Simulation summary

According to r²SCAN+rVV10, Y5Al3Se12 (Ia-3d) has a total magnetic moment per atom of 0.0 μB per atom.
At the r²SCAN level, GaAlN2 (I-42d) shows a total magnetic moment per atom of 0.0 μB per atom.
At the r²SCAN+rVV10 level, GdAg₈Hg₁₅ZnB₇Se₃₂ (P2, monoclinic) (remark: the magnetic order is undecided) shows a total magnetic moment per atom of 0.1 μB per atom.
According to r²SCAN+rVV10, CsSbTeSe (R3m, rhombohedral) has a total magnetic moment per atom of 0.0 μB per atom.
According to HSEsol, CdGa₁₅As₁₅Po (Cm, monoclinic) has a total magnetic moment per atom of 0.0 μB per atom.
At the r²SCAN+rVV10 level, AgTa3S6 (P63/mcm) shows a total magnetic moment per atom of 0.0 μB per atom.
According to r²SCAN, Ta4Ni25 (I-43m) (remark: the magnetic order is undecided) has a total magnetic moment per atom of 0.2 μB per atom.
According to r²SCAN, FeGaB (Cmcm, orthorhombic) has a total magnetic moment per atom of 0.6 μB per atom.
At the r²SCAN+U+rVV10 level, Cu₁₆Al₁₆Si₄O₄₁ (Cm, monoclinic) (remark: the magnetic order is undecided) shows a total magnetic moment per atom of 0.0 μB per atom.
At the r²SCAN level, Ba₂LaIn₄B₄N₄ (P3m1, trigonal) (remark: the magnetic order is undecided) shows a total magnetic moment per atom of 0.1 μB per atom.
At the r²SCAN level, KGa₃O₅ (P2₁2₁2₁, orthorhombic) shows a total magnetic moment per atom of 0.0 μB per atom.
According to r²SCAN, Nb₂MoC₃ (P3̄m1, trigonal) has a total magnetic moment per atom of 0.0 μB per atom.